Calculations on an O atom (in HO2; bonded to O, and to Zn of the surface; accepting an H bond from O) of reacted H2O2 (split into HO2 (on Zn) and H (on O)) on bare amorphous InGaZnO4 (coverage 0.86 per nm²) with HSE06 ΔSCF on r²SCAN+rVV10 geometries (remark: its lab check passed, but had no case like this; one small patch, and a learned potential made the glass; other products may be lower; less sure, as electrons probably drifted into a level that the hole pulls down) yield an O 1s binding energy (referenced to the vacuum level of the adsorbate-free surface, calibrated to one measured line) of 538.34 eV and a ΔE_B(O 1s) relative to the substrate line of 2.30 eV. Calculations on a surface O atom (bonded to 3 Si; 3.7 Å below the adsorbate-free surface's top heavy atom) beside intact adsorbed TaCl5 on dried a-SiO2 with strained, exposed Si atoms and 1.4 free OH groups per nm² (areal coverage of 0.69 per square nanometer) with PBEsol ΔSCF on r²SCAN+rVV10 geometries (remark: its lab check passed, but had no case like this; one small patch, and a learned potential made the glass; the surface is metastable, as it has a lower form; at best metastable, as a reacted form is lower; a bond of the surface opens) yield an O 1s binding energy (referenced to the vacuum level of the adsorbate-free surface, calibrated to one measured line) of 539.46 eV and a ΔE_B(O 1s) relative to the substrate line of 1.28 eV.